Computed values

Y3AsS2 [P-3m1, no. 164], (10-10)-oriented surface, thickness t = 10.2 Å | r2SCAN | density of states within about 0.2 eV of the Fermi level: 0.448 states/eV per atom
CoMn3 [Fm-3m, no. 225], (110)-oriented surface, thickness t = 6.0 Å | r2SCAN | density of states within about 0.2 eV of the Fermi level: 0.490 states/eV per atom | largest spin moment on one atom: 4.121 μB
Sn2AgRh2, (100)-oriented film, about 11 Å thick, orientation given in the ordered crystal's axes, with cobalt in place of the outermost rhodium | r2SCAN | density of states within about 0.2 eV of the Fermi level: 0.331 states/eV per atom | spin polarisation near the Fermi level: 6.10 % | largest spin moment on one atom: 1.831 μB
Ca2LaN2 [R-3m] | TASK | density of states within about 0.2 eV of the Fermi level: 0.127 states/eV per atom
Fe2MnGe [Fm-3m, no. 225], (110)-oriented surface, thickness t = 4.0 Å | r2SCAN | density of states within about 0.2 eV of the Fermi level: 0.563 states/eV per atom | spin polarisation near the Fermi level: -13.92 % | largest spin moment on one atom: 3.980 μB
TaH2 [Fm-3m, no. 225] | PBEsol | density of states within about 0.2 eV of the Fermi level: 0.357 states/eV per atom | mean Fermi velocity: 5.536 10⁵ m/s
Zn4AgLa5, (110)-oriented film, thickness ≈ 8 Å, Au substituted for the outermost Ag | LDA | density of states within about 0.2 eV of the Fermi level: 0.975 states/eV per atom
PtV2 [I4/mmm, no. 139] | HSE06 | density of states within about 0.2 eV of the Fermi level: 0.843 states/eV per atom | mean Fermi velocity: 4.110 10⁵ m/s
ZrV3C4 [R-3m], (11-20) surface, 7.5 Å film | r2SCAN+SOC | density of states within about 0.2 eV of the Fermi level: 0.462 states/eV per atom
RhCaP [I4_1md, no. 109] | r2SCAN | density of states within about 0.2 eV of the Fermi level: 0.432 states/eV per atom
InPtF6 [C2/m, no. 12], freestanding sheet, 1 layer thick | r2SCAN+D3(BJ) (remark: doubtful: the average over energy may be far from the value at the Fermi level itself, and can even change the other way) | density of states within about 0.2 eV of the Fermi level: 0.644 states/eV per atom
AgAu8 [I4/mmm, no. 139], (110)-oriented surface, thickness t = 18.3 Å | r2SCAN (remark: doubtful) | density of states within about 0.2 eV of the Fermi level: 0.241 states/eV per atom
Sc3Ru3Ge2Si [P-62m], (10-10) surface, 12.0 Å film | HSE06 | density of states within about 0.2 eV of the Fermi level: 0.259 states/eV per atom
AgBa2O4 [I4/mmm, no. 139], (001)-oriented surface, thickness t = 6.4 Å | r2SCAN (remark: doubtful: the average over energy may be far from the value at the Fermi level itself, and can even change the other way) | density of states within about 0.2 eV of the Fermi level: 0.237 states/eV per atom
Zn2Co5Fe [I4/mmm, no. 139] | r2SCAN | density of states within about 0.2 eV of the Fermi level: 0.528 states/eV per atom | spin polarisation near the Fermi level: -43.84 % | largest spin moment on one atom: 2.867 μB
Ga2Ag3Sr [C2/m, no. 12], (110)-oriented surface, thickness t = 4.1 Å | HSE06 | density of states within about 0.2 eV of the Fermi level: 0.440 states/eV per atom
Sr2NiGe2 [C2/m], (010) surface, 6.4 Å film | SG4 | density of states within about 0.2 eV of the Fermi level: 0.820 states/eV per atom
Pt3Cu [R-3m], (11-20) surface, 6.8 Å film | r2SCAN | density of states within about 0.2 eV of the Fermi level: 1.231 states/eV per atom
UCoAl [P-62m], (10-10) surface, 22.3 Å film | PBEsol (remark: doubtful) | density of states within about 0.2 eV of the Fermi level: 1.540 states/eV per atom | largest spin moment on one atom: 1.638 μB
IrB, (11-20)-oriented film, thickness ≈ 14 Å, Rh substituted for the outermost Ir | vdW-DF2 | density of states within about 0.2 eV of the Fermi level: 0.474 states/eV per atom
Co4Fe3, (001)-oriented film, parent-cubic {100} orientation, with a thickness of about 10 Å | PBEsol | density of states within about 0.2 eV of the Fermi level: 0.533 states/eV per atom | spin polarisation near the Fermi level: -42.05 % | largest spin moment on one atom: 2.659 μB
ScLa2, (110)-oriented film, thickness ≈ 10 Å, Y substituted for the outermost La | HSE06 | density of states within about 0.2 eV of the Fermi level: 1.337 states/eV per atom
YLa5As6 [C2/m, no. 12], (010)-oriented surface, thickness t = 19.3 Å | HSE06 | density of states within about 0.2 eV of the Fermi level: 0.080 states/eV per atom
AlCuPtTi [F-43m, no. 216], (110)-oriented surface, thickness t = 10.8 Å | r2SCAN | density of states within about 0.2 eV of the Fermi level: 0.485 states/eV per atom
Nb2TaSi2 [P4/mbm, no. 127], (100)-oriented surface, thickness t = 6.7 Å | optB88-vdW | density of states within about 0.2 eV of the Fermi level: 1.006 states/eV per atom
BaAuGe [P-6m2], (11-20) surface, 4.4 Å film | r2SCAN | density of states within about 0.2 eV of the Fermi level: 1.138 states/eV per atom
RuGeSi [P4/nmm], (001) surface, 16.1 Å film | mBEEF | density of states within about 0.2 eV of the Fermi level: 0.368 states/eV per atom
Ga2Ti6C [Fm-3m, no. 225], (111)-oriented surface, thickness t = 4.7 Å | PBEsol | density of states within about 0.2 eV of the Fermi level: 1.064 states/eV per atom | spin polarisation near the Fermi level: 18.34 % | largest spin moment on one atom: 0.508 μB
NbHg2F6 [P-31m, no. 162] | r2SCAN | density of states within about 0.2 eV of the Fermi level: 0.067 states/eV per atom
CaZnPtGe2 [I-4m2] | r2SCAN+SOC | density of states within about 0.2 eV of the Fermi level: 0.315 states/eV per atom
MoPAs [Cmc2_1, no. 36], (010)-oriented surface, thickness t = 11.5 Å | PBEsol | density of states within about 0.2 eV of the Fermi level: 0.344 states/eV per atom
Al6Cu3Rh [P3m1, no. 156] | HSE06 | density of states within about 0.2 eV of the Fermi level: 0.145 states/eV per atom